Simulation summary

Cd3 Pb2 Se6 Sn1 (P3m1, trigonal) by DFT-PBEsol -> bulk modulus 62 GPa
rock-salt indium monoantimonide (Fm-3m, cubic), at 1 GPa by DFT (LDA) -> bulk modulus 67 GPa; vs lab value: InSb (zincblende, F-43m) at ambient pressure: bulk modulus = 47 GPa